Simulation summary

DFT-PBEsol gives the neutral Al vacancy (next to 1 As and 3 Sb) in trigonal Al2AsSb (space group P3m1, No. 156) (periodic cell with 36 atoms) a calculated energy gap between occupied and unoccupied states of 0.000 eV.